First-principles data

- an adlayer of atomic F on Si-terminated IrSi(011) (axes b < a < c), 1.57 nm² cell: optB88-vdW//rev-vdW-DF2 (remark: not checked against measurements; the surface itself rearranges; at best metastable in rev-vdW-DF2; may be far too high, as forms that rebuild the surface were set aside) mean formation energy per adsorbate (12.7 per nm², against F2(g)) -3.54 eV
- near-interfacial oxygen vacancy in the Si₄O₅N₂/Si(001) system, 0.8 Å into the amorphous Si4O5N2 from interface 1, total charge 0, reaction: among the atoms of Si-Si + H2, a step that breaks H-H and forms Si-H and Si-H: HISS + transition-state theory with a kT/h prefactor (remark: one path at one site in one model; a more direct path may be much lower; not checked against measurements) log10 of the zero-point-corrected forward rate per second (at 125 °C) 4.1, log10 of the zero-point-corrected forward rate per second (at 400 °C) 8.0, log10 of the zero-point-corrected reverse rate per second (at 125 °C) -26.8, log10 of the zero-point-corrected reverse rate per second (at 400 °C) -10.4
- wurtzite CdSe [P63mc], interstitial Cr, with the pure elements as reservoirs: HSE06 (remark: a lower state may be missing; a hybrid suits this metal reservoir poorly; not checked against measurements) formation energy with Fermi level in mid gap 0.43 eV, most stable charge with Fermi level in mid gap 2 e, formation energy with Fermi level at valence band top (charge +2) -1.16 eV, formation energy with Fermi level at valence band top (charge +1) -0.29 eV
- Sc_W in free-standing monolayer 2H-WSe₂: dielectric-dependent range-separated hybrid r2SCAN (remark: such values missed their lab check) transition level above valence band (-1/-2) 2.08 eV, transition level below conduction band (-1/-2) 0.50 eV, transition level relative to the vacuum level (-1/-2) -3.69 eV
- hydroxylated bixbyite In2O3(111), with 3.4 bridging OH per nm², band of the bend of OH bonded to two In (one mode per cell) at the reacting site before the step O-H* + SiMe3(NMe2) → O-SiMe3* + HNMe2, 1.8 nm² cell: rev-vdW-DF2 (remark: not checked against measurements) infrared intensity (per cell, field normal to the surface) 0.1 km/mol
- rearranged hydroxylated (OH-terminated) hexagonal La₂O₃(0001) surface at an adsorbed HCl coverage of 5.0 nm⁻², 1.20 nm² cell: r2SCAN+rVV10 (remark: a rebuilt layer, which a real surface needn't reach) number of broken back bonds in the cell 12
- sphalerite-type AlN with 8.33% Hf occupancy of the cation sites and 8.33% C occupancy of the anion sites, stress-free, one quasi-random Al44Hf4C4N44 cell: HSE06 on r2SCAN+rVV10 geometries (remark: not checked against measurements) highest filled level relative to the wurtzite phase's (aligned at the anions) 0.08 eV, lowest empty level relative to the wurtzite phase's (aligned at the anions) -0.74 eV
- amorphous 3:1:2 indium-gallium-zinc oxide, 12 Ga atoms, defect-free, quenched sample 7: r²SCAN (remark: such values missed their lab check; a learned potential made the glass) mean size of the quadrupole coupling C_Q of ⁷¹Ga (over all) 14.8 MHz, mean size of the quadrupole coupling C_Q of ⁷¹Ga (over the 9 bonded to 4 O) 14.4 MHz, mean size of the quadrupole coupling C_Q of ⁷¹Ga (over the 3 bonded to 5 O) 15.9 MHz
- reaction CH3CH2C* → CH3CHC* + H* on Si-terminated ZrSi2(021) (axes c < a < b): optB88-vdW//rev-vdW-DF2 (remark: the same calculation in rev-vdW-DF2 missed its lab check) activation barrier from the adsorbed reactant 0.82 eV
- gas-phase dissociation SiH3Et → SiH3 + C2H5: ωB97M-V//ωB97X-D3(BJ) (remark: not checked against measurements) bond dissociation energy at 0 K 3.62 eV
- Σ3 [11̄0] asymmetric tilt grain boundary joining the (221̄) and (001) planes in rocksalt MgO: r²SCAN (remark: from thin grains and few k-points, so it can be tenths of an eV off; the two grains' band edges are offset, which narrows the gap) highest occupied level relative to the bulk valence band maximum -0.03 eV, lowest empty level relative to the bulk conduction band minimum -1.31 eV
- C₂H₆(a) → C₂H₅(a) + H(a) on Al₃Sc(111)-Al/Sc: r2SCAN+rVV10//rev-vdW-DF2 (remark: the same calculation in rev-vdW-DF2 missed its lab check) activation barrier from the adsorbed reactant 1.38 eV, energy of the transition state relative to the gas-phase reactant 1.06 eV
- interstitial O near the interface of amorphous Al2O3 on amorphous InGa3Zn2O8, 1.2 Å into the amorphous Al2O3 from interface 2, bonded to 1 Ga + 1 O + 1 Zn at charge +2, bonded to 2 Al + 1 Zn at charge -2: r²SCAN (remark: one site in one model; the glass itself may hold the carrier; includes a wider rearrangement of the stack; not converged with the cell's size; the same calculation in HSE06 missed its lab check) transition level above valence band of amorphous InGa3Zn2O8 (0/-2) 1.24 eV
- bare RuAl(110) surface, C atom (bonded to 2 O and C, and to Ru of the surface) of intact adsorbed EtCOOH, coverage 1.00 per nm²: PBEsol ΔSCF on r2SCAN+rVV10 geometries (remark: not checked against measurements) core-level C 1s binding-energy shift (relative to C bonded to 2 O and C in gaseous EtCOOH, after adding the adsorbate-free surface's work function) -3.30 eV
- Hg in place of Al at a Σ5 symmetric tilt grain boundary in FCC Al (boundary plane (210), tilt axis [001]), one Hg atom per 0.18 nm² of boundary, pulled along its normal at 0 K with the lateral lattice held, 32-site bicrystal 4.0 Å across at its narrowest with boundaries 15 Å apart: PBEsol (remark: not checked against measurements; usually a few % past an instability) ideal tensile strength (the highest normal stress) 8.3 GPa
- gaseous TaEtCl3, name: trichloro(ethyl)tantalum: ωB97M-V//ωB97X-D3(BJ) (remark: a ground state's spin is unsure) Ta 5d share of the extra electron's orbital in the relaxed anion 76 %, Cl 3p share of the extra electron's orbital in the relaxed anion 15 %, share of the extra electron's orbital in the relaxed anion that lies outside the free atoms' occupied shells 6 %, root-mean-square radius of the extra electron's orbital in the relaxed anion 1.7 Å